First-principles data

Q: What does rev-vdW-DF2 give for the band of the antisymmetric Si-O stretch of O bonded to two Si (one mode per cell) at the reacting site before the step O-SiH2I* + H2O → O-SiH2(OH)* + HI (earlier: SiH2I2 binds at O-H and loses I as HI) on α-cristobalite SiO2(101) with 4.9 single silanols per nm² (1.6 nm² cell)?
A: The ⟨d⟩ of the stretching bonds is 1.624 Å.

Q: What does GGA-PBEsol give for the band of the antisymmetric Sn-H stretch of SnH3 bonded to Ge (2 modes per cell) at the reacting site after the step SnH4(g) → SnH3* + H* (at the two atoms of one dimer (bare Ge and bare Ge)) on otherwise H-passivated Si(001)-(2×1) surface (computational cell 2.4 nm² in area) (remark: the product may have lower forms)?
A: The ⟨d⟩ of the stretching bonds is 1.716 Å.